Simulation summary

Formula; Case; Theory; Remark; Defect charge stable across the Ge bandgap [e]
oxygen vacancy near the GeO2/Ge(111) interface; interface 1, depth 2.3 Å into a-GeO2, 2 germanium neighbors; HISS; "one site in one model; shallow levels aren't counted"; 0.00